Crystal, Space group, System, Functional, Remark, Result
"GaMe3 adsorbed on hydroxylated bixbyite In2O3(111), with 3.4 bridging OH per nm²", -, "coverage 0.56 per nm², intact", rev-vdW-DF2//r²SCAN+rVV10, "not checked against measurements; at best metastable, as a reacted form is lower in r2SCAN+rVV10", "electronic adsorption energy ΔE_ads, exothermic negative -1.14 eV"
an intermediate of the gas-phase silylation Ir(Me-amd)(CO)2 + SiH4 → Ir(SiH3)(CO)2 + HMe-amd, -, "singlet, whose only reacting bonds are the old Ir-N and the new Ir-Si; HMe-amd: N,N'-dimethylacetamidine, Me-amd: N,N'-dimethylacetamidinate", PBE0-D3(BJ)//ωB97X-D3(BJ), not checked against measurements, H − H(separated reactants) at 298 K -54.0 kJ/mol
WSi2 (tungsten silicide), -, "(2 2 -1) face, C11b structure, unreconstructed, vicinal to (110), second lowest-energy edge termination in PBEsol at midway chemical potentials, whose least coordinated atom is Si with 5 neighbours, stoichiometric", r²SCAN+rVV10 on rescaled PBEsol geometries, not checked against measurements, work function 4.44 eV
amorphous SiO2 with 4.1 OH per nm², -, "reaction O-H* + Hf(OiPr)4 → O-Hf(OiPr)3* + iPrOH (Hf(OiPr)4 = tetraisopropoxohafnium) at a full inhibitor layer of bis(dimethylamino)dimethylsilane (bound by SiMe2(NMe2)2 + H* → SiC4H12N* + C2H7N; 2.1 per nm²), 1.45 nm² cell", r²SCAN+rVV10, not checked against measurements; an unconfirmed saddle; one patch of a glass that a learned potential made; the slab has a lower form, "apparent activation energy relative to the separated reactants -0.23 eV; ΔE‡ (from the adsorbed state) 0.90 eV; ΔE‡ shift of the TS level by the inhibitor (inhibited − uninhibited, best site on each) 1.09 eV"
structurally distorted (100)-oriented cubic TaN with a bare surface, -, "surface Ta atom (bonded to H and 4 N, and to Si of the adsorbate; 0.5 Å below the adsorbate-free surface's top heavy atom; one of 2 alike) beside reacted trisilylamine (split into SiH2 (on N and Ta), 3 × H (on Ta) and H4NSi2 (on N and Ta)), coverage 0.65 per nm²", PBEsol ΔSCF on r²SCAN+rVV10 geometries, "its lab check passed, but had no case like this; the thin slab distorts; the surface is metastable, as it has a lower form; the slab is probably too thin, so it may be 0.4 eV off; other products may be lower", tantalum 4f7/2 core-electron binding energy shift (ΔCEBE) from the same level in the substrate -0.83 eV
gas-phase reaction VO(OtBu)3 → VO(OH)(OtBu)2 + Me2C=CH2, -, -, CCSD(T)//PBE0-D3(BJ), not checked against measurements, one-step activation enthalpy at 298 K 228.9 kJ/mol
gaseous SiMe(NMe2)3, -, -, PBE0-D3(BJ), -, "coordination bond length Si-C, central atom to ligand 1.869 Å; coordination bond length Si-N, central atom to ligand 1.723 Å; intrinsic atomic orbital (IAO) charge of the central Si atom 1.43 e; Q_Bader of the central Si 3.09 e"
"three-step thermal ALD of CoAl from successive exposures of Al/Co-terminated CoAl(110) to (η⁵-C5H5)Co(CO)2, Al(CH3)2Cl and H2", -, "doses: 10 Pa for 2 s then 100 Pa for 10 s then 100 Pa for 10 s, with 5 s purges", a mean-field microkinetic model on RPBE//rev-vdW-DF2 (worse than guessing on published processes), "this model missed its lab check; the model has no sink for the precursor's carbon, so any that stays limits growth; self-limited growth, with solid C favoured", net Al atom uptake per ALD cycle at 400 °C 0.31 atoms/nm²; net Co atom uptake per ALD cycle at 400 °C 0.31 atoms/nm²
gaseous Re(OH)4⁺, -, cation of: tetrahydroxorhenium, ωB97M-V//ωB97X-D3(BJ), -, ground-state multiplicity 1
adsorbate-free amorphous InGaZnO4, -, "etch step *In + *OH + HCl(g) → *In-Cl + H2O(g) (HCl turning OH into H2O, with its Cl going to In; once the site has reacted with 1 HCl), 1.16 nm² cell", ωB97M-V//r²SCAN+rVV10, not checked against measurements; one patch of a glass that a learned potential made; other bonds change too; the reference surface relaxed to a lower form, "ΔE_rxn (separated reactants → separated products) -0.17 eV; energy change from the separated reactants to the products as adsorbed, desorption not included -1.50 eV; desorption energy of the gaseous reaction product 1.33 eV"
gas-phase dissociative ionization e⁻ + MoO2(NMe2)2 → MoO2(NMe2) + NMe2⁺ + 2 e⁻, -, -, r²SCAN-D4//ωB97X-D3(BJ), "not checked against measurements; a ground state's spin is unsure; the ion is taken intact, though it has a lower isomer", 0 K thermochemical threshold energy 11.88 eV
B at the Σ11 (332)[1-10] symmetric tilt grain boundary in bcc Mo, -, one solute atom per 0.93 nm², PBEsol, the same calculation in r2SCAN missed its lab check, "solute binding energy at the most stable site relative to an interstitial site in bulk Mo, negative if bound -2.30 eV"
180° polarization domain wall on (11-20) in wurtzite-structure Al0.750Mg0.125Zr0.125N, -, "the armchair inversion boundary, one random arrangement of 240 sites", r²SCAN+rVV10, -, a-axis length of the single-domain crystal 3.209 Å; unit-cell edge c of a single domain 5.019 Å
B3-type Al0.75Sc0.25N:Hf with cation-site occupancies of 6.25% Hf and 2.08% compensating vacancies, -, "stress-free, one quasi-random Al32Sc12Hf3N48 cell", r²SCAN+rVV10, not checked against measurements, cell parameter a 4.533 Å
bare Ru(0001) slab, -, "MoCl5 adsorbed on a full inhibitor layer of aniline (bound by aniline → C6H6N* + ½ H2; 1.9 per nm²), less one molecule per cell,, 1.57 nm² cell", transition-state theory on rev-vdW-DF2//r²SCAN+rVV10, not checked against measurements; with estimated vibrations, "Arrhenius activation energy for molecular desorption (400 °C) 5.37 eV; lg(k_des/s⁻¹), molecular desorption, T = 250 °C -33.1; lg(k_des/s⁻¹), molecular desorption, T = 400 °C -21.6; lg(k_des/s⁻¹), molecular desorption, T = 550 °C -14.3"
Ni3Sn, "Pmmn, #59", with the a axis shorter than b, r²SCAN, not checked against measurements, ballistic conductance per unit area across the (001) plane 0.753 ×10¹⁵ S/m²; ballistic conductance per unit area across the (100) plane 0.771 ×10¹⁵ S/m²; ballistic conductance per unit area across the (010) plane 0.674 ×10¹⁵ S/m²; ballistic conductance per unit area across the (110) plane 0.760 ×10¹⁵ S/m²; ballistic conductance per unit area across the (101) plane 0.809 ×10¹⁵ S/m²; ballistic conductance per unit area across the (011) plane 0.699 ×10¹⁵ S/m²